First-principles data

Ni2Al3 (P-3m1), Cd on Ni's site; r2SCAN; Bader charge on Cd -1.55 e; Cd magnetic moment 0 Bohr magnetons; defect relaxation volume 13.0 Å3; shortest Cd-Al interatomic distance 2.52 angstrom; shortest Cd-Ni interatomic distance 2.75 angstrom
HfSiO4 (I41/amd), phosphorus–phosphorus complex (PSi–PSi), charge +1, spin 1/2, about C1 symmetry, nucleus: O with 1 P at 1.68 Å and 2 Hf at 2.11 to 2.19 Å, 1.68 Å from the atom with the most spin; HSE06 (remark: this charge is never the stable one); l = 1 component of the spin population in the atom's PAW sphere 0.125 electrons
reaction Ti(CH3)(NH2)Cp2* + H* → Ti(NH2)Cp2* + CH4* on N/Ti-terminated TiN(100); optB88-vdW//rev-vdW-DF2 (remark: this method puts whole depositions too far uphill); energy change of the surface reaction, each species adsorbed on its own -1.54 eV
reaction SiH2I2* → SiH2I* + I* on Si-terminated MnP-type RhSi(011) (axes b < a < c) precovered with 4.4 PF3 per nm², 1.58 nm² of surface per periodic cell; RPBE//rev-vdW-DF2; reverse reaction barrier with respect to separately adsorbed products 1.40 eV; E_TS − E(gas-phase reactant) 2.56 eV
a single Al adatom on bare RuO2(110); r²SCAN+rVV10 (remark: this method missed its lab check on barriers; the slab's magnetism may be an artefact); adatom migration barrier for hopping in the most favorable direction 0.891 eV; hopping barrier in the direction with the second-lowest diffusion barrier 1.768 eV
one H atom on free-standing monolayer h-BN with a four-atom hole (one B and its three neighbours); transition-state theory on rev-vdW-DF2 on r²SCAN+rVV10 geometries (remark: not checked against measurements; bonds of the sheet break open; only between two bound sites, not for getting free; leaving the opening costs more; rough, by a factor of ten or more; no tunnelling); common logarithm of the rate per second of passage over the barrier through the sheet, from where it lands, at 25 °C 10.4; common logarithm of the rate per second of passage over the barrier through the sheet, from where it lands, at 400 °C 11.9
isolated slab of 6 cation layers cleaved from bulk rutile TiO2 (P42/mnm) along the (110) plane, 2×1 cell with bare faces: 1 Zr substituted for Ti, 38 Å² cell, dopant layer = 2nd cation layer from the surface; r²SCAN+rVV10 (remark: not checked against measurements); solution energy (taking up monoclinic ZrO2 and giving off rutile TiO2) 0.655 eV per Zr; change in vacuum-level offset upon doping (face nearer the dopants minus far face) 0.23 eV
the gas-phase dissociation NbCl4(OSiMe3)⁺ → NbCl3(OSiMe3) + Cl⁺; ωB97M-V//ωB97X-D3(BJ) (remark: not checked against measurements); energy of dissociation at 0 K 6.58 eV
Ga2O3 in the amorphous phase, O atom (bonded to 3 Ga; to 4 Ga without the defect; 1.97 Å from the defect) at an O vacancy (charge +2; the missing O was bonded to 3 Ga; nearest metals Ga at 1.9 Å, Ga at 1.9 Å, Ga at 2.0 Å, Ga at 3.1 Å and Ga at 3.2 Å); r2SCAN (remark: such values missed their lab check; a learned potential made the glass; the sign means little, as η is near 1); C_Q (e²qQ/h) of ¹⁷O 3.02 MHz; asymmetry parameter η of the electric field gradient tensor 0.93
a-In–Ga–Zn–O with cation ratio In:Ga:Zn = 2:1:3, O atom (bonded to 1 In, 1 Ga and 2 Zn; 3.69 Å from the defect) at an O vacancy holding two H (charge +2; as one H on metal and a hydroxyl; the missing O was bonded to 4 In; nearest metals In at 2.2 Å, In at 2.2 Å, In at 2.5 Å, Zn at 3.0 Å and In at 3.1 Å); HSE06 on r²SCAN geometries (remark: such values missed their lab check; a learned potential made the glass; includes a lasting rearrangement of the glass); C_Q (e²qQ/h) of ¹⁷O 1.43 MHz
zircon (ZrSiO4), lanthanum–hydrogen complex (La_{Zr}–H_{i}), most favourable atomic arrangement for each defect charge; HSEsol (remark: not checked against measurements); transition level ε(2+/0) measured from the VBM 0.16 eV; linear pressure coefficient of ε(+2/0) − E_VBM -2 meV/GPa; pressure coefficient of E_C − ε(+2/0) 27 meV/GPa
Ru2Al3 (I4/mmm); r2SCAN; c-axis lattice parameter 14.287 angstrom